First-principles data

- NOClF4 (space group I4cm), under 4.5 GPa pressure: PET-OMAD-S+D3(BJ) (machine-learned potential) lowest optical phonon at the zone centre (negative if imaginary) 73.58 cm⁻¹